First-principles data

We ran PBEsol ΔSCF on r2SCAN geometries on a P–N defect pair (P(Ge)–N(Ge)) in α-Ge (at the measured lattice, charge 0, atom: Ge with 1 N at 1.94 Å and 3 Ge at 2.45 to 2.53 Å, 1.9 Å from the defect) (remark: such values missed their lab check; one k-point can split like atoms by about 0.3 eV) and found that its Ge 2p core-level binding energy shift from the defect-free crystal is 0.38 eV.